formula & method & remark & Ead at the lower side of the step edge (isolated-atom reference, negative = stable) [eV] \\
\hline
single Pt atom adsorbed at the B step edge (triangular microfacet) of Cu(111) & PBEsol & the same calculation in r2SCAN+rVV10 missed its lab check on metal adatoms; the adatom is metastable, as it's lower once it enters or rearranges the surface & -6.057 \\